## HfZr2Ag (P4/mmm), (110)-oriented surface, film 11.1 angstroms in thickness
DFT-LDA results
E_vac − EF: 3.41 eV

## Si3GeO8 (P21212)
GGA-PBEsol results
directionally averaged hole effective mass (harmonic mean): 2.846 m0
mixing energy relative to SiO2 and GeO2 in the P212121 structure: 9.138 meV per atom

## FeCo4NiPd2 (Cm)
r²SCAN results
average volume per atom: 12.1 Å³ per atom

## Ta7Mo (P-1), neutral antisite Mo on the Ta sublattice (next to 8 Ta), 32-atom simulation cell, Ta-rich chemical potentials
PET-MAD-S 1.6 (machine-learned potential) results
defect formation enthalpy ΔHf: -0.06 eV